DFT results

Crystal	Space group	Case	Method	Remark	Result
Cu2O(100) with 5.6 bridging OH per nm² (a model of copper's native oxide)	-	reaction O-[C3H9Si]* + MoCl5 → O-MoCl4* + [C3H9Si]Cl at a full inhibitor layer of (dimethylamino)trimethylsilane (bound by SiMe3(NMe2) + H* → SiC3H9* + C2H7N; 2.8 per nm²), 1.43 nm² cell	rev-vdW-DF2//r2SCAN+rVV10	not checked against measurements	reaction energy from the separated reactants to the separated products -1.11 eV
gas-phase reaction e + Ta(CF3)F4 → Ta(CF3)F3 + F⁺ + 2e	-	-	ωB97M-V//ωB97X-D3(BJ)	not checked against measurements	thermochemical threshold at 0 K 23.37 eV
wurtzite AlN	P63mc	Si on N's site, net spin 2 μB at charge +1 and 1 μB at charge 0	DD-r2SCAN	such values missed their lab check	vertical optical emission energy, conduction band to defect, charge +1 before capture 3.05 eV; E_opt (vertical), electron photoionization to the conduction band from charge 0 4.66 eV; vertical transition energy for radiative hole capture, initial charge state 0 1.99 eV; vertical optical ionization energy, hole to the valence band, initial charge state +1 3.60 eV
SiO2 on Si0.75Ge0.25(001) strained to Si	-	O atom (bonded to 2 Si at 1.63 to 1.65 Å with an angle of 132°; 3.3 Å from the defect's centre; 1.8 Å into the amorphous SiO2 from the interface) at an O vacancy (charge 0; 0.3 Å into the Si0.75Ge0.25 from the interface) in a stack	r2SCAN ΔSCF on HSE06 geometries	atoms' shifts narrowly missed their lab check; one small model of the interface; the alloy is an ordered stand-in	O 1s core-level shift with respect to the mean binding energy in the interior of a-SiO2 without the defect -0.76 eV
gaseous TiF3(NH2)	-	name: amidotrifluorotitanium	binary-encounter-Bethe (BEB) theory on Hartree-Fock orbitals with an ωB97M-V threshold	not checked against measurements; Hartree-Fock's electronic state may differ from DFT's	total electron impact ionisation cross-section at 12 eV 0.0974 Å²; total electron impact ionisation cross-section at 15 eV 0.369 Å²; total electron impact ionisation cross-section at 20 eV 1.21 Å²; total electron impact ionisation cross-section at 30 eV 3.63 Å²; total electron impact ionisation cross-section at 50 eV 6.19 Å²; total electron impact ionisation cross-section at 70 eV 7.28 Å²
defect complex V_O + 2 H near the heterointerface of an amorphous Al2O3 film on amorphous InGa3Zn2O8	-	distance from interface 1 into the amorphous InGa3Zn2O8: 4.9 Å	TASK	one site in one model; shallow levels aren't counted; the passivant doesn't stay bonded at the defect; a nearby site is lower; a lower state of another sort isn't counted; includes a wider rearrangement of the stack	stable charge state at the a-InGa3Zn2O8 VBM 4 e; most stable charge state when EF lies at the CBM of a-InGa3Zn2O8 2 e
single Al adatom on θ-TaN(0001), with a full layer of NH in the places of the next N	-	-	rev-vdW-DF2	the same calculation in r2SCAN+rVV10 missed its lab check on barriers; an idealized termination	lowest-barrier direction's hop activation energy 0.733 eV
Mo(110), with half a layer of O in threefold hollows (2×1)	-	Ru atom (in C8H8O2Ru; bonded to 4 C, and to O and 3 Mo of the surface) of reacted tricarbonyl(1,3-cyclohexadiene)ruthenium (split into C8H8O2Ru (on Mo and O) and CO (on Mo)), coverage 0.89 per nm²	RPBE ΔSCF on r2SCAN+rVV10 geometries	its lab check passed, but had no case like this; its calibration, in a metal, may not carry over; other products may be lower; less sure for a transition metal in a compound	Ru 3d5/2 binding energy (referenced to the Fermi level, calibrated to one measured line) 280.21 eV